| Compound | Symmetry | Case | Theory | Remark | Specific surface energy [J/m^2] | lab value |
|---|---|---|---|---|---|---|
| LiAuSn2 | P-3m1 | (10-10) surface, 7.5 Å film | rev-vdW-DF2 | doubtful: it includes the strain energy of another functional's geometry | 0.72 | - |
| fcc In (110) surface | - | film thickness 6.8 Å | PET-OMAD-S (machine-learned potential) | - | 0.49 | In (phase not stated): mean surface energy 0.674 J/m² (high temperature, printed temperature unit doubtful) |